Q: What does HSE06 ΔSCF on r²SCAN+rVV10 geometries give for a Cl atom (in Cl3Hf; bonded to Hf; one of 3 alike) of reacted HfCl4 (split into Cl3FHf (with F from the slab, on F) and Cl (on Si)) on (2×1)-reconstructed Si(100) surface with each dimer atom capped by one F (areal coverage of 0.85 per square nanometer) (remark: its lab check passed, but had no case like this; other products may be lower)?
A: The Cl 2p3/2 BE (vs. E_vac of the adsorbate-free surface, one-point calibration to experiment) is 204.87 eV.

Q: What does r²SCAN+rVV10 give for the reaction MoO2Br2 → MoO2Br* + Br* on bare (0001) face of cobalt (surface cell area 0.84 nm²)?
A: The Bader atomic charge of the Co atom taking part in the reaction, at the transition state is 0.13 e, the Bader atomic charge of the Mo atom taking part in the reaction, at the transition state is 1.65 e and the Bader atomic charge of the Br atom taking part in the reaction, at the transition state is -0.51 e.

Task: estimate the DFT-r2SCAN result for the Al termination of CsCl-type NiAl(111) with atomic F adsorbed at a coverage of one atom per cell (128 Å² surface supercell) (remark: not checked against measurements).
Answer: fraction of reflected electrons with conserved in-plane wavevector 0.91 and fraction of electrons undergoing interband reflection 0.10

Q: What does DFT-HSE06 give for boron replacing gallium complexed with a gallium-site vacancy in alpha-gallium mononitride (charge -1, spin 1, about C1 symmetry, nucleus: Ga with 4 N at 1.92 to 1.96 Å, 5.26 Å from the atom with the most spin) (remark: the isotropic part lacks core polarization)?
A: The isotropic hyperfine parameter a(⁶⁹Ga) is -49.5 MHz and the axial hyperfine coupling constant b of ⁶⁹Ga (with A∥ = a + 2b) is 0.46 MHz.

Task: estimate the HSE06 (partly with r²SCAN force constants) + T-matrix and Boltzmann transport result for vanadium replacing silicon in 4H-carborundum (4H polytype, quasi-cubic Si site, q = -1, spin moment 2 μB, defect density 1e20 cm⁻³, without phonon-carrier scattering, isotropic average) (remark: the same calculation in r2SCAN missed its lab check on dopants that give free carriers; the defect's scattering is probably a little low; leaves out scattering by the defect's spin or reorientation; from a small supercell, whose images affect the defect strongly).
Answer: LTC at room temperature with the defect modelled solely by changes in interatomic force constants 294 W/(m·K)

Q: What does ωB97M-V/SMD//B3LYP-D4 give for the first transition state in the aqueous cleavage of the Si-H bond of SiH(SiH3)2-H (a cluster model of silicon) by two HF (3 further explicit waters, etchant at 1 mol/L, its parts already together, associative path; at this point: Si-F forms and 4 H transfers)?
A: The WBI of the Si–H bond to the leaving group is 0.66, the intrinsic atomic orbital partial charge on the central silicon atom is 0.43 e, the leaving-hydrogen IAO charge is -0.29 e and the Si-F WBO (bond being formed) is 0.29.

Task: estimate the DFT (LDA) result for orthorhombic antipolar ZrO2 (space group No. 61, Pbca) containing yttrium on 6.25% of its cation sites and charge-balancing oxygen vacancies on 1.56% of its O sites (+1% biaxial strain relative to the polar phase's (001) plane, lowest-energy orientation for this phase, one Zr30Y2O63 SQS cell) (remark: not checked against measurements).
Answer: energy referenced to the polar Pca21 film -12.7 meV per formula unit

Task: estimate the r²SCAN+rVV10//rev-vdW-DF2 result for the reaction Hf(N(CH3)2)(NH3)* → Hf(HN(CH3)2)(NH2)* on Hf/N-terminated HfN(100) (remark: this method puts whole depositions too far uphill; the program warned about an electronic state).
Answer: reaction energy with each species adsorbed separately -0.11 eV

Q: What does DLPNO-CCSD(T)/CBS//B3LYP-D4 plus ωB97M-V/SMD solvation with no outer waters give for the aqueous equilibrium [HfF(OH)5]²⁻ + HF ⇌ [HfF2(OH)4]²⁻ + H2O (remark: not checked against measurements, and ωB97M-V/SMD's mean absolute error on binding constants is 8.1 log units)?
A: The decimal logarithm of the equilibrium constant K at 25 °C is 13.2.

Q: What does HSE06 ΔSCF on r²SCAN+rVV10 geometries give for a surface O atom (bonded to 2 Zr, and to Al of the adsorbate; 0.1 Å above the adsorbate-free surface's top heavy atom; one of 2 alike) beside reacted AlCl3 (split into AlCl2 (on O and Zr) and Cl (on Zr)) on bare monoclinic-phase ZrO2 (-111) substrate (areal coverage of 0.75 per square nanometer) (remark: its lab check passed, but had no case like this; other products may be lower)?
A: The O 1s BE (vs. E_vac of the adsorbate-free surface, one-point calibration to experiment) is 535.42 eV and the O 1s binding energy shift relative to the substrate peak is 0.24 eV.

Q: What does transition-state theory on rev-vdW-DF2//r²SCAN+rVV10 give for the reaction HfCl4 → HfCl3* + Cl* at a full inhibitor layer of butanoic acid (bound by nPrCOOH → C4H7O2* + ½ H2; 6.3 per nm²) on bare (0001) face of ruthenium (1.57 nm² supercell, gas pressure 10 Pa) (remark: not checked against measurements; from a constrained structure, not a true saddle; the final products' energy is unknown; the inhibitors move aside, over an unknown barrier; with estimated vibrations)?
A: The log10 of the net rate per site in s⁻¹ at 150 °C, ignoring competing reactions is -34.5, the log10 of the net rate per site in s⁻¹ at 250 °C, ignoring competing reactions is -28.0 and the log10 of the net rate per site in s⁻¹ at 350 °C, ignoring competing reactions is -23.6.

Q: What does ωB97M-V/C-PCM//B3LYP-D4 give for the cleavage of the Si–N bond of the silicon nitride cluster model Si(OH)F2-NHSiH3 by H3PO4 in aqueous solution (3 added explicit waters, c(etchant) = 1 mol/L, along the associative path) (remark: this method missed its lab check)?
A: The free energy of the pre-reaction complex with respect to the isolated reactants at 25 °C is 21.9 kJ/mol, the Gibbs free energy of the first transition state (Si-O bond formation) relative to the separated reactants at 25 °C is 26.3 kJ/mol, the free energy of intermediate 1 (adduct) at 25 °C with respect to the separated reactants is 15.9 kJ/mol, the G(TS2) − G(separated reactants) for H transfer at 25 °C is 33.6 kJ/mol, the ΔG(IM2) relative to isolated reactants (adduct, T = 25 °C) is 2.0 kJ/mol and the relative Gibbs energy of the post-reaction complex (25 °C, separated reactants as zero) is -24.5 kJ/mol.

Q: What does DFT-HSE06 give for a regular O atom near the interface of amorphous SiO2 on amorphous InGaZnO4 (0.3 Å into the amorphous SiO2 from interface 1, total charge +1, reaction: O-H → H on another O, sought towards the channel's middle) (remark: one path at one site in one model; not checked against measurements)?
A: The Ea,fwd is 0.47 eV, the reverse activation energy is 0.95 eV and the reaction energy ΔEr (EFS − EIS) is -0.48 eV.

Task: estimate the r²SCAN+rVV10 result for rock salt Al0.67Sc0.33N with Ca on 2.08% of the cation sites and O on 2.08% of the anion sites (stress-free, one quasi-random Al31Sc16CaN47O cell) (remark: this method missed its lab check).
Answer: E − Ewz 112.9 meV per formula unit

Q: What does HSE06 (partly with r²SCAN force constants) + T-matrix and Boltzmann transport give for Bi on Zn's site in wurtzite ZnO in P63mc (charge +1, no free-carrier scattering, 1e20 defects/cm³) (remark: the same calculation in r2SCAN missed its lab check on dopants that give free carriers)?
A: The average defect scattering rate of 1.5 THz phonons from mass contrast alone is 11 ns⁻¹, the average defect scattering rate of 2 THz phonons from mass contrast alone is 91 ns⁻¹, the average defect scattering rate of 3 THz phonons from mass contrast alone is 33 ns⁻¹ and the average defect scattering rate of 4 THz phonons from mass contrast alone is 30 ns⁻¹.

Q: What does r²SCAN+rVV10 give for a short-circuited VN(111)/Al0.67Sc0.33N(0001)/VN(111) capacitor with a wurtzite film and V-terminated electrodes (thickness 8 cation layers, zigzag-chain ordering of the minority cation, B1-VN strained to the film's in-plane lattice, single domain, abrupt interfaces, P pointing from the first layer to the last) (remark: not checked against measurements; an electrode reconstructed)?
A: The local cation–anion polar displacement normal to the interface at cation plane 1 is 0.61 Å, the local cation–anion polar displacement normal to the interface at cation plane 2 is 0.52 Å, the local cation–anion polar displacement normal to the interface at cation plane 3 is 0.52 Å, the local cation–anion polar displacement normal to the interface at cation plane 4 is 0.53 Å, the local cation–anion polar displacement normal to the interface at cation plane 5 is 0.53 Å and the local cation–anion polar displacement normal to the interface at cation plane 6 is 0.53 Å.

Task: estimate the HSEsol result for a monovacancy complexed with hydrogen at an interstitial site in diamond (carbon) (ground-state configuration in each charge state).
Answer: E(+1/0) - E_VBM 0.62 eV, linear pressure coefficient of ε(+1/0) − E_VBM 1 meV/GPa and d[EC − ε(+1/0)]/dP 4 meV/GPa

Task: estimate the rev-vdW-DF2 result for CH2CHCHCCH2/Mo(111).
Answer: change in zero-point energy upon adsorption -0.07 eV, net charge of the adsorbed species by Bader analysis -1.43 e, ΔWF on adsorption, 1.2 nm² per adsorbate -0.36 eV and highest-frequency harmonic mode of the adsorbate 3056 cm-1

Q: What does B3LYP-D4/C-PCM give for Ge-H oxidation of GeH(GeH3)(OH)-H (Ge cluster model) by CH3COOOH(aq) (single-step oxidation in 1 M etchant, 3 extra water molecules treated explicitly) (remark: this method missed its lab check; B3LYP-D4 and ωB97M-V disagree, so the saddle may be misplaced; ωB97M-V's barriers for Ge and SiGe are far above those from measured etch rates)?
A: The increase in Gibbs energy at 25 °C across the pair of points setting the barrier in ωB97M-V is 80.2 kJ/mol.

Q: What does RPBE//r²SCAN+rVV10 give for the reaction Zr(PMe3)2* + 4 F* → ZrF4(PMe3)2(g) at the added Zr atom (originally bonded to 6 F) on β-ZrF4(100) with one extra ZrF4 unit (1.54 nm² supercell) (remark: not checked against measurements; a state may be metastable)?
A: The E_des of the etch product is 0.14 eV.

Q: What does DFT-r2SCAN give for a Ga atom (bonded to 4 O; 2.64 Å from the defect) at interstitial H (charge -1; as a hydroxyl; nearest metals Zn at 2.3 Å, In at 2.5 Å, Ga at 2.6 Å, In at 2.8 Å and In at 3.4 Å) in a-InGaZnO (In:Ga:Zn = 3:2:1) (remark: such values missed their lab check; a learned potential made the glass; it may ionize in a larger cell; metals trap two of the electrons, and in HSE06 such forms are almost never as stable as charge +1)?
A: The ⁷¹Ga C_Q is 8.1 MHz and the electric-field-gradient (EFG) asymmetry η is 0.84.

Task: estimate the PBEsol + Boltzmann transport with a constant mean free path result for WRh3 in P63/mmc (r2SCAN structure) (remark: not checked against measurements).
Answer: transverse orbital magnetoresistance Δρ/ρ at Bλ = 100 T nm (averaged over three axes) 1.3 %, transverse orbital magnetoresistance Δρ/ρ at Bλ = 1000 T nm (averaged over three axes) 38 %, orbital Δρ/ρ (B ∥ I, three-axis average, Bℓ = 100 T nm) 0.38 % and orbital Δρ/ρ (B ∥ I, three-axis average, Bℓ = 1000 T nm) 7.6 %

Q: What does HSE06 on r²SCAN geometries give for an O vacancy (charge +1; the missing O was bonded to 1 In, 2 Ga and 1 Zn; nearest metals Ga at 1.8 Å, Zn at 2.1 Å, In at 2.3 Å, Ga at 2.3 Å and Ga at 3.4 Å) in amorphous InGaZnO4 (remark: not checked against measurements; a learned potential made the glass; it may ionize in a larger cell; this form is never the stable one in HSE06)?
A: The In, Ga and H hyperfine-induced ESR width (SD of the full spectrum about its centre) is 87.3 mT, the second-moment width √M2 of the full In, Ga and H ESR hyperfine envelope omitting the nucleus with the largest share of M2 is 57.3 mT and the participation ratio (PR) of the spin density as a fraction of a roughly 170-atom cell is 0.048.

Q: What does PBE0-D3(BJ)//ωB97X-D3(BJ) give for dissociative ionization of gas-phase GeH3Br by electron impact to give GeH2Br⁺ + H + 2e⁻ (remark: not checked against measurements)?
A: The thermodynamic threshold (T = 0 K) is 11.24 eV.